MACE-MPA-0 (machine-learned potential) gives Li1 Na1 O6 V2 [C2/c] (remark: doubtful: the cell and its end members may not have kept one structure) an E_mix (ref. NaVO3 and LiVO3, both C2/c) of 0.668 meV per atom.